Calculations on Na2TaNbO6 [P4/mmm] (+3.6% uniaxial strain along [110], other dimensions held) with DFT-LDA yield a σ_uniaxial (tensile > 0) of 11.88 GPa.

Calculations on ordered Al3Si0.5Ge0.5 [P-6m2] (+1.5% strain applied along the [1-100] axis) with DFT (PBE) yield a σ_uniaxial (tensile > 0) of 1.068 GPa.

With DFT (PBEsol), we obtain for NbTaO5 [P2_1/m] (-3.6% [010] uniaxial strain, lateral dimensions fixed) a σ_uniaxial (tensile > 0) of -13.22 GPa.

With DFT (PBE), we obtain for SnCs4PI3 [P-6m2] (+1% strain applied along the [0001] axis) a σ_uniaxial (tensile > 0) of 0.455 GPa.

With DFT (PBEsol), we obtain for TiCuRbN2 [P-4m2] (+1.5% [001] uniaxial strain, lateral dimensions fixed) (remark: doubtful) a σ_uniaxial (tensile > 0) of 1.846 GPa.

Calculations on stannite-type copper manganese tin sulfide (-0.75% strain applied along the [100] axis) with DFT (PBE) (remark: doubtful) yield a σ_uniaxial (tensile > 0) of -0.124 GPa.

With r2SCAN meta-GGA, we obtain for Al2YLaO6 [R32] (+3.6% strain applied along the [11-20] axis) a σ_uniaxial (tensile > 0) of 10.59 GPa.

Calculations on Al2GaScLu4O12 [R3] (+2.4% [1-100] uniaxial strain, lateral dimensions fixed) with DFT (PBEsol) yield a σ_uniaxial (tensile > 0) of 7.278 GPa.

Calculations on InSc5N6 [P2/m] (+2% [010] uniaxial strain, lateral dimensions fixed) with DFT (PBE) yield a σ_uniaxial (tensile > 0) of 7.400 GPa.

With r2SCAN+rVV10, we obtain for Ge2BiGaTe5 [P3m1] (+1% strain applied along the [1-100] axis) a σ_uniaxial (tensile > 0) of -0.203 GPa.

With PET-OMat-S (machine-learned potential), we obtain for PdPtCo2 [Cmmm] (+2% [001] uniaxial strain, lateral dimensions fixed) a σ_uniaxial (tensile > 0) of 6.035 GPa.

Calculations on Cu2ScPS2 [I4/mmm] (-3% [100] uniaxial strain, lateral dimensions fixed) with DFT (PBEsol) (remark: doubtful) yield a σ_uniaxial (tensile > 0) of -4.503 GPa.

Calculations on Sn3TiS5Se3 [P3m1] (-2.4% strain applied along the [1-100] axis) with PBE+D3(BJ) yield a σ_uniaxial (tensile > 0) of -2.740 GPa.

With DFT (PBE), we obtain for Ge5Sn3 [P3m1] (-2.4% uniaxial strain along [0001]) a σ_uniaxial (tensile > 0) of -2.536 GPa.

With rev-vdW-DF2, we obtain for ordered W0.25Mo0.75Te2 [Pmm2] (+2% [001] uniaxial strain, lateral dimensions fixed) a σ_uniaxial (tensile > 0) of 2.383 GPa.

With DFT-LDA, we obtain for ZnCdSSe [P3m1] (-3.6% [0001] uniaxial strain, lateral dimensions fixed) a σ_uniaxial (tensile > 0) of -4.632 GPa.